DFT results

TiF4-adsorbed α-quartz SiO2 (0001) surface, 9.7 geminal silanol groups/nm², adsorbed as the whole molecule, 0.70 per square nanometre
functional: HSE06-D3//r2SCAN+rVV10
remark: the same calculation in r2SCAN+rVV10 missed its lab check
energy of adsorption, negative when adsorption is favorable: -0.75 eV

bare Mo(110), MoCl5 adsorbed on a full inhibitor layer of 1-octanethiol (bound by OctSH → C8H17S* + ½ H2; 5.9 per nm²), 1.54 nm² cell
functional: rev-vdW-DF2//r2SCAN+rVV10
remark: not checked against measurements; the adsorbed precursor is ionized, so this holds only at about one per cell
ΔE_ads for the molecularly adsorbed state (negative = stable): -1.01 eV

(010)-oriented monoclinic HfO2 between two (001)-oriented TiN electrodes, O atom (bonded to 3 Hf at 2.04 to 2.16 Å; 3.1 Å from the defect's centre; 4.4 Å into the monoclinic HfO2(010) from the electrode's outer plane) at N on O's site (2.1 Å into the monoclinic HfO2(010) from the electrode's outer plane) in a stack
functional: PBEsol ΔSCF on r2SCAN geometries
remark: atoms' shifts narrowly missed their lab check; one small model of the interface; the stack has a lower, rebuilt form; includes a wider rearrangement of the stack; atoms move off their sites; the oxide's binding energies are probably too high
XPS binding energy of O 1s with respect to the Fermi level, calibrated to a single experimental line: 532.01 eV

Hf0.5Zr0.5O2 (polar orthorhombic Pca2₁) doped with Mg on 3.12% of the cation sublattice and charge-balanced by vacancies on 1.56% of O sites, film constrained in plane to the (001) net of the polar phase, biaxially strained by -3%, own lowest-energy orientation, alloy modeled by one Zr16Hf15MgO63 SQS
functional: r2SCAN+rVV10
remark: not checked against measurements
shortest pseudocubic lattice parameter: 4.887 angstrom
intermediate pseudocubic lattice parameter: 5.084 angstrom
length of the longest pseudocubic cell edge: 5.302 angstrom

clean (110) surface of tungsten, Mo(CO)6 adsorbed on a full inhibitor layer of 3-hexyne (bound by hexyne → C6H9* + ½ H2; 3.4 per nm²), in-plane cell area 1.48 nm², pressure of the gas 10 Pa
functional: transition-state theory on r2SCAN+rVV10
remark: not checked against measurements; with estimated vibrations
log10(θ) at adsorption-desorption equilibrium for the intact molecule, 250 °C, reactions ignored: -8.7

Rh2Si (Pnma), 0.2 at.% excess Si
functional: RPBE + dilute-defect thermodynamics
remark: the same calculation in r2SCAN missed its lab check on diffusion in compounds
c-axis effective activation energy for diffusion mediated by Rh vacancies at 300 °C, E_f + E_m: 1.89 eV
total effective activation energy Q_c for diffusion parallel to the c axis by the Si antisite/vacancy defect pair at 300 °C, sum of formation and migration terms: 1.30 eV
E_a,eff for Rh_i-mediated diffusion along [001] at 300 °C (formation + migration): 5.18 eV
E_a,eff for Si_i-mediated diffusion along [001] at 300 °C (formation + migration): 2.92 eV

asymmetric 48.6° grain boundary (2 -5 0)/(-14 -1 8) (Σ87) in CsCl-type NiAl
functional: PBEsol + Landauer transport
remark: the same calculation in r2SCAN missed its lab check on pure metals' clean boundaries
Sharvin-corrected specific resistance: 0.684 fΩ m²
R̄ (incident from (2 -5 0) grain): 40.6 %
R̄ (incident from (-14 -1 8) grain): 41.5 %
Landauer conductance per unit area: 0.5998 ×10¹⁵ S/m²

amorphous phase of Al2O3, one H2O molecule, at the migration bottleneck of one glass model, centred 1.7 Å from the nearest atom before gas insertion, tightest contact 1.87 Å from guest H to host O
functional: PBE0-D3(BJ) on r2SCAN+rVV10 geometries
remark: not checked against measurements; a learned potential made the glass; for the intact gas, which may also react with the glass; the gas reacts beyond the saddle; a lower path may be missing
permeation barrier (highest point on the lowest-barrier path through the glass, relative to the free gas): 2.04 eV
migration energy E_m (deepest site to the peak of the lowest-barrier path across the glass): 3.22 eV